Computed values

amorphous HfO2 slab terminated by 6.7 F per nm², reaction HfCl4 → HfCl3* + Cl* at a full inhibitor layer of aniline (bound by aniline → aniline*; 3.3 per nm²), less one molecule per cell,, 1.19 nm² cell by ωB97M-V//r2SCAN+rVV10 (remark: not checked against measurements; a lower path may exist; one patch of a glass that a learned potential made; the slab has a lower form; the top may be a constrained point on the way into the layer; the top of the way in, as none of the reaction's own was located) → transition-state energy (relative to the separated reactants) -0.88 eV, shift of the transition-state energy by the inhibitor (inhibited less uninhibited surface, each at its best site) 0.63 eV